1. AgPS₃ (C2/m): HSEsol calculated minimum direct band gap 2.69 eV, density ρ 3.64 g cm⁻³, formation energy with respect to competing phases 3 meV atom⁻¹
2. Ir₂SiS₃ (P2₁): HSE calculated minimum direct band gap 1.46 eV